Calculated properties

We ran PBEsol ΔSCF on r2SCAN+rVV10 geometries on a surface O atom (bonded to H and Si, and to Ta of the adsorbate; 3.3 Å below the adsorbate-free surface's top heavy atom) beside intact adsorbed TaCl5 on (101)-oriented α-cristobalite SiO<sub>2</sub> with surface concentrations of 2.4 × 10¹⁴ OSi(CH3)3/cm² and 2.4 × 10¹⁴ OH/cm² (adsorbed at an areal density of 0.61/nm²) (remark: its lab check passed, but had no case like this; one of several forms of this termination) and found that its O 1s XPS peak position on a binding-energy scale zeroed at the adsorbate-free surface's vacuum level and calibrated with one measured line is 538.67 eV and its O 1s binding energy shift relative to the substrate peak is 1.45 eV.